Simulation summary

| Formula | Space group | Functional | Remark | Enthalpy of formation [eV atom⁻¹] |
|---|---|---|---|---|
| ZrSn2S2Se4 | Cm | vdW-DF2 | doubtful: it includes the strain energy of another functional's geometry | -0.59 |